DFT results

formula; symmetry; theory; average volume per atom [Å3/atom]
Sn₆SiS₆O₂; Imm2, orthorhombic; r²SCAN+rVV10; 25
Li₂CsP; Pmmn, orthorhombic; DFT-r2SCAN; 25